Calculated properties

AsP3 (R3m), neutral P vacancy (site 3 of 3), 64-atom cell, As-rich / SevenNet-0 (machine-learned potential) (remark: doubtful: it includes the strain energy of another functional's geometry) / formation energy 0.91 eV